TiN(100) (clean surface), reaction [C6H6N]* + ZrCp(NMe2)3 → NMe2* + [C6H6N]Zr(C5H5)(NMe2)2* (ZrCp(NMe2)3 = (cyclopentadienyl)tris(dimethylamido)zirconium) at a full inhibitor layer of aniline (bound by aniline → C6H6N* + ½ H2; 4.5 per nm²), less one molecule per cell,, surface cell area 1.78 nm² / r²SCAN+rVV10 (remark: not checked against measurements; a product has no bond to the surface, and might desorb; other bonds change too) / ΔE<sub>r</sub> for forming the adsorbed products from the non-interacting reactants: -0.69 eV
Ru(0001) (clean surface), reaction C4H7O2* + H2O → nPrCOOH + OH* at a full inhibitor layer of butanoic acid (bound by nPrCOOH → C4H7O2* + ½ H2; 6.3 per nm²), lateral cell area 1.57 nm², under 10 Pa of gas / transition-state theory on optB88-vdW//r²SCAN+rVV10 (remark: r2SCAN+rVV10 missed its lab check on layers' densities and losses; the saddle may be that of another motion) / log10 of the reverse rate constant in s⁻¹ at 250 °C: 12.5 / log10 of the reaction probability at 250 °C: -11.6